Computed values

When SiC (P63mc) is measured, the formation enthalpy is -65.2 kJ/mol (6H, 298 K). 6H-SiC (started as P63mc) was studied in WC, where its formation enthalpy equals -0.27 eV per atom.

Within GGA-PBEsol, BaCaAs [I4/mmm] (remark: doubtful: it includes the strain energy of another functional's geometry) is found to have a formation enthalpy of -0.80 eV per atom.

SnZnSeTe [Pm] was studied in LDA (remark: doubtful: it includes the strain energy of another functional's geometry), where its formation enthalpy equals -0.27 eV per atom.

Within revPBE, Li4CuFeO4 [P2/m] (remark: doubtful: it includes the strain energy of another functional's geometry) is found to have a formation enthalpy of -1.26 eV per atom.

Sn2SSe [R-3m] was studied in MS2 (remark: doubtful: it includes the strain energy of another functional's geometry), where its formation enthalpy equals -0.39 eV per atom.

LiAg2Ga [Fm-3m] was studied in PET-MAD-S 1.6 (machine-learned potential), where its formation enthalpy equals -0.20 eV per atom.

LaCrSn4 [Pmma] was studied in GGA-PBE, where its formation enthalpy equals -0.20 eV per atom.

Within SCAN, SrZrCO [P3m1] (remark: doubtful: it includes the strain energy of another functional's geometry) is found to have a formation enthalpy of -1.65 eV per atom.

Within MACE-MPA-0 (machine-learned potential), orthorhombic SrSnO3 [Pnma] is found to have a formation enthalpy of -2.38 eV per atom.

Within r²SCAN, ZrTi3Si8 [Pmm2] (remark: doubtful: it includes the strain energy of another functional's geometry) is found to have a formation enthalpy of -0.56 eV per atom.

Ti2MoCo [P2/m] was studied in GGA-PBE, where its formation enthalpy equals -0.08 eV per atom.

Pt2SSe3 [P3m1] was studied in PET-OMAD-S (machine-learned potential) (remark: doubtful: it includes the strain energy of another functional's geometry), where its formation enthalpy equals -0.41 eV per atom.

Sb4SeTe5 [P1] was studied in LDA, where its formation enthalpy equals -0.13 eV per atom.

Within GGA-PBE, MnFe2Ni3 [P4/mmm] is found to have a formation enthalpy of -0.02 eV per atom.

Within GGA-PBE, MgV4Ge11 [P4mm] is found to have a formation enthalpy of 0.19 eV per atom.

SrCa [Pmma] was studied in PET-OMat-S (machine-learned potential), where its formation enthalpy equals 0.02 eV per atom.

RbLiTa2O6 [P4/mmm] was studied in GGA-PBE (remark: doubtful: it includes the strain energy of another functional's geometry), where its formation enthalpy equals -2.65 eV per atom.

Within PET-MAD-S 1.6 (machine-learned potential), Zn2PbP2 [P-4m2] is found to have a formation enthalpy of 0.06 eV per atom.

RbNaO8I2 [R-3m] was studied in GGA-PBE (remark: doubtful: it includes the strain energy of another functional's geometry), where its formation enthalpy equals -0.63 eV per atom.

Within GGA-PBE, In3Ga2AlN6 [P3m1] (remark: doubtful: it includes the strain energy of another functional's geometry) is found to have a formation enthalpy of -0.35 eV per atom.

TiVC2 [Fd-3m] was studied in GGA-PBE, where its formation enthalpy equals -0.68 eV per atom.

ErCoCuB2 [I-4m2] was studied in GGA-PBEsol, where its formation enthalpy equals -0.27 eV per atom.

Pb2LaNbO6 [Fm-3m] was studied in r²SCAN (remark: doubtful: it includes the strain energy of another functional's geometry), where its formation enthalpy equals -2.28 eV per atom.

Within PET-OMat-S (machine-learned potential), KSn2Br5 [I4/mcm] is found to have a formation enthalpy of -1.17 eV per atom.

Within PBE+D3(BJ), WNbS2Se2 [P3m1] is found to have a formation enthalpy of -0.86 eV per atom.

Within GGA-PBEsol, AuIn8Sb [C222] is found to have a formation enthalpy of -0.04 eV per atom.

Bi4Se3Te3 [Pm] was studied in GGA-PBE (remark: doubtful: it includes the strain energy of another functional's geometry), where its formation enthalpy equals -0.25 eV per atom.

When AlN (hexagonal, P63mc) is measured, the formation enthalpy is -318.6 kJ/mol. AlN [F-43m] was studied in LDA, where its formation enthalpy equals -1.67 eV per atom.

Experimentally, CuSO4 (chalcocyanite, Pnma) has a formation enthalpy of -771.4 kJ/mol (298.15 K). CuSO4 [F-43m] was studied in WC, where its formation enthalpy equals -0.79 eV per atom.

Within LDA, TaMoS4 [P-6m2] (remark: doubtful: it includes the strain energy of another functional's geometry) is found to have a formation enthalpy of -1.14 eV per atom.

Within SCAN, RuNi5Cu2Al8 [Cmmm] (remark: doubtful: it includes the strain energy of another functional's geometry) is found to have a formation enthalpy of -0.70 eV per atom.

PbCuOF [P4/nmm] was studied in SevenNet-l3i5 (machine-learned potential) (remark: doubtful: it relaxed to a cell whose proportions differ from the given one's by over 8%), where its formation enthalpy equals -1.03 eV per atom.